| Crystal | System | Method | Remark | Electron barrier (interface that the polarization points away from) [eV] | Electron barrier (interface that the polarization points toward) [eV] | Hole barrier (interface that the polarization points away from) [eV] | Hole barrier (interface that the polarization points toward) [eV] |
|---|---|---|---|---|---|---|---|
| ferroelectric Pca2_1 Hf₀.₅Zr₀.₅O₂(111) film sandwiched between Ru(0001) electrodes under short-circuit conditions | 6 cation planes thick, ordered alloy, hcp Ru strained to fit the film, abrupt single-domain model, polarization counted from cubic fluorite, with Nb in place of all the outermost cations and 1/2 O added for each outermost cation at its top interface, polarized away from the top interface | RPBE on r2SCAN+rVV10 geometries | the same calculation in HSE06 missed its lab check | 1.28 | 1.83 | 2.83 | 2.29 |